Ga2S3 (space group Imm2), Ga-site Zn (Zn_Ga), in the growth that favours it most / r²SCAN with HSE06 band edges (remark: further charges may be stable) / formation energy with the Fermi level at midgap: 0.17 eV
Fe4O(PO4)2(001) surface (space group P2_1/c), terminated by O over a half layer of Fe2O6 and FeP / r²SCAN+U / calculated surface band gap: 2.44 eV